First-principles data

Hg2AlIn7Sb8Te2 [Pm] was studied in DFT-r2SCAN, where its volume equals 34.7 Å³ per atom.
Within PET-OMAD-S (machine-learned potential), BaZn2AsSb [P4/nmm] is found to have a volume of 23.6 Å³ per atom.
Within DFT-PBEsol, Cu2CdGeS3Se [Cm] is found to have a volume of 20.1 Å³ per atom.
CdSnZn2Te4 [I-4] was studied in r2SCAN+rVV10, where its volume equals 33.4 Å³ per atom.
HfTiV3Mo2 [C2/m] was studied in HSE12s, where its volume equals 15.5 Å³ per atom.
Within SOGGA, Mg4Te3S [Amm2] is found to have a volume of 31.3 Å³ per atom.
Ti5Cu2Ni [I4/mmm] was studied in mBEEF, where its volume equals 14.4 Å³ per atom.
Within r2SCAN+SOC, Nb2VSi2 [P4/mbm] is found to have a volume of 15.0 Å³ per atom.
Within r2SCAN+rVV10, Ta2Nb2CN [P3m1] is found to have a volume of 13.6 Å³ per atom.
CsRbNa2Cu2P2 [Pm] was studied in WC, where its volume equals 26.2 Å³ per atom.
Within PET-OMat-S (machine-learned potential), Hf2VGe2 [P4/mbm] is found to have a volume of 17.4 Å³ per atom.
Within SevenNet-l3i5 (machine-learned potential), MgIn2 [C2/c] (remark: doubtful) is found to have a volume of 24.9 Å³ per atom.
MgTiIrAl [F-43m] was studied in DFT-r2SCAN, where its volume equals 15.0 Å³ per atom.
Within DFT-PBEsol, rubidium hexabromotitanate(IV) [Fm-3m] is found to have a volume of 31.2 Å³ per atom.
CaCo4In6 [I-42m] was studied in DFT-PBEsol, where its volume equals 18.9 Å³ per atom.
SnWMoSeS5 [Cm] was studied in r2SCAN+D3(BJ), where its volume equals 20.2 Å³ per atom.
Na2CdGeO4 [I-4] was studied in DFT-PBEsol, where its volume equals 14.5 Å³ per atom.
Within DFT-PBEsol, Cu8Ti3 [C2/m] is found to have a volume of 12.6 Å³ per atom.
Within DFT-r2SCAN, GaSb [Fm-3m] is found to have a volume of 23.6 Å³ per atom.
Within PET-OMat-S (machine-learned potential), La2CoRhO6 [R-3] is found to have a volume of 12.5 Å³ per atom.
Within DFT-r2SCAN, Mg2IrZn2 [C2/c] is found to have a volume of 15.5 Å³ per atom.
Within DFT-r2SCAN, Nb5Tl [Cmmm] is found to have a volume of 18.6 Å³ per atom.
BaAg2HfSe4 [I222] was studied in DFT-HSE06, where its volume equals 28.6 Å³ per atom.
Within rVV10, NbSeTe [R3m] is found to have a volume of 25.4 Å³ per atom.